Calculated properties

## Ag4Mg5Tl (space group P4/mmm), +1.5% biaxial strain in the (001) plane
r²SCAN results
remark: doubtful
energy relative to the unstrained cell: 3.184 meV/atom

## YGe3 (space group Cmcm), under biaxial strain of -1% in the (100) plane
SevenNet-l3i5 (machine-learned potential) results
energy relative to the unstrained cell: 1.441 meV/atom
mean in-plane stress, positive in tension: -1.108 GPa